Computed values

low-cristobalite SiO2(101) (single-silanol coverage: 4.9 nm⁻²), band of the skeletal bend at N bonded to two C, Hf and Si (one mode per cell) at the reacting site after the step Hf-O-H* + SiH(NMe2)3 → Hf-O-SiH(NMe2)2* + HNMe2 (earlier: HfCl4 binds at O-H and loses Cl as HCl, then H2O replaces the grafted group's Cl with OH, releasing HCl (three times)), cell area 1.6 nm²
functional: PBEsol
remark: not checked against measurements; the product may have lower forms
IR band intensity per simulation cell (electric field along the surface normal): 5.8 km/mol